Simulation summary

At the r2SCAN+SOC level, holes in SrGaAs (Pnma) (remark: The undoped crystal's own electrons and holes change the coefficient by 10 μV/K or more up to 10²⁰ per cm³ at 300 K, up to 10²⁰ at 600 K and up to 10²⁰ at 900 K, and the second set's often at heavier doping and lower temperature too. Those values hang on the overlap, and on giving electrons and holes the same relaxation time. r2SCAN can close a real gap. HSE06 gives these bands no gap) shows a S (300 K, doping 1e+18 cm⁻³) of 37 μV K⁻¹, a S (300 K, doping 1e+19 cm⁻³) of 40 μV K⁻¹, a S (300 K, doping 1e+20 cm⁻³) of 50 μV K⁻¹ and a S (300 K, doping 1e+21 cm⁻³) of 13 μV K⁻¹. At the r2SCAN meta-GGA level, ZnSc<sub>2</sub>S<sub>4</sub> thiospinel shows a root-mean-square displacement of Zn along one axis at 0 K of 0.047 Å, a root-mean-square displacement of Sc along one axis at 0 K of 0.047 Å and a root-mean-square displacement of S along one axis at 0 K of 0.050 Å.